Computed values

According to PET-OMat-S (machine-learned potential), a neutral Ga-on-Al antisite (site 1 of 2) in Ga3Al2P5 [Cm] (30-atom cell, from the pure elements) has a formation energy of 0.4 eV. At the PBEsol level, a neutral Si vacancy defect (site 2 of 5) in CSi5 [P3m1] (supercell size: 24 atoms, chemical potential limit: Si-rich) shows a formation energy of 1.7 eV. At the PBE level, a neutral Os vacancy in Zr2OsCu [P4/mmm] (32-atom cell, from the pure elements) shows a formation energy of 1.5 eV. According to PW91, a neutral Zr vacancy defect in Hf2ZrMoPb2 [C2/m] (vs. pure elements, 36 atoms/cell) (remark: doubtful: it includes the strain energy of another functional's geometry) has a formation energy of 2.1 eV. According to PBEsol, a neutral Al vacancy defect (next to 8 Al, 2 Nb and 2 Ta) in TaNbAl6 [P4/mmm] (vs. pure elements, 32 atoms/cell) (remark: doubtful: it includes the strain energy of another functional's geometry) has a formation energy of 2.8 eV. At the r2SCAN level, a neutral Ga vacancy defect in GaSb [P3m1] (supercell size: 36 atoms, chemical potential limit: Sb-rich) (remark: doubtful: it includes the strain energy of another functional's geometry) shows a formation energy of 1.8 eV. At the PBE level, a neutral O vacancy defect (next to 2 Ge) in SiGe3N4O2 [P1] (vs. pure elements, 30 atoms/cell) (remark: doubtful: it includes the strain energy of another functional's geometry) shows a formation energy of 3.0 eV. According to PBE, neutral H at an interstitial site in β-ZrSi (supercell size: 24 atoms, chemical potential limit: Si-rich) (remark: doubtful: it includes the strain energy of another functional's geometry) has a formation energy of 0.2 eV. At the r2SCAN level, a neutral W vacancy defect in TaW2Si6 [C2/m] (vs. pure elements, 27 atoms/cell) shows a formation energy of 3.8 eV. According to PBE, a neutral Sr vacancy defect in SrAuSi3 [I4mm] (vs. pure elements, 25 atoms/cell) (remark: doubtful) has a formation energy of 3.0 eV. At the MACE-MPA-0 (machine-learned potential) level, neutral Se on the S site (next to 1 Nb and 2 W) in a sheet of NbWS2Se2 (vs. pure elements, 36 atoms/cell) shows a formation energy of 0.2 eV. At the SCAN level, neutral Te on the Hf site in HfMoSe3Te [P3m1] (vs. pure elements, 24 atoms/cell) (remark: doubtful: it includes the strain energy of another functional's geometry) shows a formation energy of 3.6 eV.